DFT results

a-HfO2 on a-SiO2, O atom (bonded to 1 O at 1.44 Å and 2 Hf at 2.14 Å; 2.5 Å from the defect's centre; 1.0 Å into the amorphous HfO2 from the interface) at interstitial O (charge 0; 0.7 Å into the amorphous SiO2 from the interface) in a stack / PBEsol ΔSCF on HSE06 geometries (remark: atoms' shifts narrowly missed their lab check; one small model of the interface; includes a wider rearrangement of the stack; atoms move off their sites) / core-level O 1s binding-energy shift (relative to the mean line inside the amorphous HfO2 without the defect) 2.30 eV / initial-state part of the O 1s shift (relative to the mean line inside the amorphous HfO2 without the defect) 2.08 eV / final-state (screening) part of the O 1s shift (relative to the mean line inside the amorphous HfO2 without the defect) 0.22 eV